- strontium gallate (space group P2_1, No. 4), substitutional Si impurity at the Ga site (SiGa), Wyck. 2a, frac. coords. 0.22 0.67 0.72, most defect-favoring growth limit: r²SCAN with HSE06 band edges formation energy with Fermi level at valence band top (charge +1) -3.06 eV, formation energy with Fermi level at valence band top (charge 0) 1.69 eV, formation energy with Fermi level at valence band top (charge -1) 6.95 eV
- N6Sr5Ti2 (space group C2/c, No. 15), antisite Ti on the Sr sublattice (TiSr), Wyckoff site 8f, x = 0.16, y = 0.38, z = 0.72: r²SCAN with HSE06 band edges unpaired electrons (charge +2) 0.00, unpaired electrons (charge +1) 1, unpaired electrons (charge 0) 2
- low quartz (silicon dioxide), N–C complex (NO–CO): r²SCAN binding energy (positive if they attract) (C_O(+1) + N_O(0) → C_O–N_O(+1)) 4.32 eV, binding energy (positive if they attract) (C_O(0) + N_O(0) → C_O–N_O(0)) 2.39 eV
- AlH6K2Li (space group R-3m, No. 166), substitutional Dy impurity at the Li site (DyLi): r²SCAN with HSE06 band edges unpaired electrons outside 4f shells (charge +2) 0.00, unpaired electrons outside 4f shells (charge +1) 1, unpaired electrons outside 4f shells (charge 0) 0.00
- anatase titania (space group I4_1/amd, No. 141), substitutional Ba impurity at the Ti site (BaTi): DD-RSH-CAM transition level above valence band (0/-1) 2.79 eV, transition level below conduction band (0/-1) 1.85 eV, transition level above valence band (-1/-2) 2.80 eV, transition level below conduction band (-1/-2) 1.84 eV
- AgCdCuS4Si (space group I-4, No. 82), substitutional Al impurity at the Si site (AlSi), growth conditions giving the lowest defect formation energy: r²SCAN with HSE06 band edges formation energy with Fermi level at valence band top (charge 0) 1.18 eV, formation energy with Fermi level at valence band top (charge -1) 1.34 eV
- PtSbTb (space group F-43m, No. 216), self-localized hole: r²SCAN (remark: no self-trapped carrier was found) trapping energy 0.00 eV
- N-niobium(V) oxide (space group C2/m, No. 12), (001) surface plane, 3 O termination above O, 3 O and 4 Nb, from the bulk band edges: r²SCAN electron affinity 4.35 eV [experimental value: Nb2O5 (phase not stated): electron affinity 4.25 eV (from conduction band minimum versus vacuum)]
- AgAsO5Zr (space group C2/c, No. 15), (11-1) surface plane, Ag termination above O, from the bulk band edges: r²SCAN electron affinity 4.50 eV
- silicon, Li–vacancy complex (Li_{i}–Vac_{Si}): r²SCAN (remark: the atom fills the vacancy) binding energy (positive if they attract) (v_Si(-1) + Li_i(+1) → v_Si–Li_i(0)) 1.07 eV
- B4CaCo4La (space group P4/mmm, No. 123), Al at infinite dilution: r²SCAN (remark: it replaces B) heat of solution at saturation 1.26 eV, change of volume 7.1 Å³ per solute atom
- monoclinic gallium(III) oxide, O–F complex (O_{i}–F_{O}): HSE06 (remark: F_O–O_i(0) has rearranged away from the named sites) binding energy (positive if they attract) (between neutral defects) 1.89 eV
- Ag2MgS4Sn (space group I-4, No. 82), H interstitial (H_{i}), growth conditions giving the lowest defect formation energy: r²SCAN with HSE06 band edges (remark: further charges may be stable) formation energy with Fermi level at valence band top (charge +1) 0.19 eV, formation energy with Fermi level at valence band top (charge -1) 3.26 eV
- HfTi3O8 (space group P-1), Cl on O's site, site 2i at 0.42 0.63 0.65, in the growth that favours it most: r²SCAN with HSE06 band edges (remark: further charges may be stable) formation energy with Fermi level at valence band top (charge +1) -1.08 eV, formation energy with Fermi level at valence band top (charge 0) 2.44 eV
- As2O9Zn4 (space group P2_1/c, No. 14), substitutional Al impurity at the Zn site (AlZn), 4e site, x = 0.4, y = 0.02, z = 0.85, in the growth limit that most favours the defect: r²SCAN with HSE06 band edges formation energy with Fermi level in mid gap -0.09 eV
- sodium aluminum hydride (space group I4_1/a, No. 88), (101) surface plane, Na termination above H, from the bulk band edges: HSE06 electron affinity 0.63 eV